Simulation summary

formula & space group & case & functional & result \\
\hline
Ba5Sc2Nb3Te5 & I4/mmm & - & GGA-PBEsol & crystallographic density Dx 5.58 g/cm^3; energy above the lowest-energy combination of other phases 80 meV per atom; Fermi-level density of states 0.61 per eV per atom \\
FeLa2LiO6 & Pmna & - & r2SCAN+U & formation energy per atom -2.65 eV per atom \\
Cs2AgYBr6 & I4/m & - & HSE & theoretical energy band gap 4.67 eV \\
N10O6Re4Si5Zn3 & R3m & spin polarization neglected & r²SCAN & shear modulus of elasticity 125 GPa; elastic modulus 325 GPa \\
Ba2KO6Re & P21/c & - & r²SCAN & volume per atom 16.3 Å^3/atom \\
CuK4NaO3 & Immm & - & r2SCAN+rVV10 & volume per atom 19.7 Å^3/atom \\
CdHgLi4S8Sn2 & P1 & - & r2SCAN+rVV10 & shear modulus of elasticity 12 GPa; elastic modulus 31 GPa \\
PdSnTi2 & Fm-3m & - & GGA-PBEsol & formation energy per atom -0.38 eV per atom \\
Ba5Ir2O12 & R-3m & - & HSE & theoretical minimum direct band gap 1.10 eV \\
SiTe6Y3 & C2/m & - & HSE & theoretical minimum direct band gap 1.99 eV; theoretical electronic band gap Eg with SOC included 1.49 eV \\
Cd3HgO4 & Pmn21 & interstitial O (O_i) & r²SCAN & binding energy of a single interstitial O atom -1.06 eV; excess volume of the cell with one added O atom over the pristine cell 5.6 Å^3; change in total cell magnetisation on addition of one oxygen atom 0.00 μ_B \\
β-B2HfO5 & - & - & GGA-PBEsol & volume per atom 8.5 Å^3/atom \\
Al8CdCu6O24Th & Pm-3 & - & r²SCAN & formation energy per atom -2.25 eV per atom \\
Cs2Cu7Sb2 & P321 & (0001) surface plane & r2SCAN+rVV10 & work function φ 2.32 eV \\
CSn2Zr6 & P21/c & - & r²SCAN & shear modulus of elasticity 49 GPa; elastic modulus 127 GPa \\
palmierite-type O8Sr3V2 & - & (01-18) surface plane & r²SCAN & surface formation energy 0.81 J m-2 \\